First-principles data

PBE run on C2 Hf1 N6 Nb7 (Pmm2), -1.2% biaxial strain parallel to (100) finished: DOS within ~0.4 eV of EF = 0.435 states/eV per atom, strain energy per atom = 7.628 meV per atom, average of the two in-plane principal stresses (tension taken as positive) = -9.057 GPa